With PBEsol with ACBN0's U's, we obtain for CuMnVO4 (space group Cmcm) an average ACBN0 Hubbard U on the p orbitals of the most electronegative anion of 7.1 eV.
Calculations on Na2Cu2HfS4 (space group C2/m) with PBEsol with ACBN0's U's yield an average ACBN0 Hubbard U on the p orbitals of the most electronegative anion of 2.3 eV.